Calculated properties

Rb2Ag2PdCl6 in C2/m / r²SCAN+rVV10 / E_f: -1.28 eV atom⁻¹